Computed values

Within PBEsol, ThCr2Ge2 (I4/mmm) is found to have a lattice constant a of 4.094 Å, a lattice constant c of 10.60 Å, a density of 8.995 g/cm³, a mean distance to the nearest neighbour of 2.608 Å, a shortest distance from Cr to its first shell of neighbours of 2.470 Å and a longest distance from Cr to its first shell of neighbours of 2.470 Å. Measurements on it find a = 4.11, c = 10.83 Å (ThCr2Si2 type). Within r²SCAN, SnTi3 (Pmmn) is found to have a lattice constant a of 4.758 Å, a lattice constant b of 5.710 Å, a lattice constant c of 5.264 Å, a density of 6.091 g/cm³, a mean distance to the nearest neighbour of 2.840 Å and a shortest distance from Sn to its first shell of neighbours of 2.856 Å. Experimentally, SnTi3 (P63/mmc) has a density of 6 g/cm³.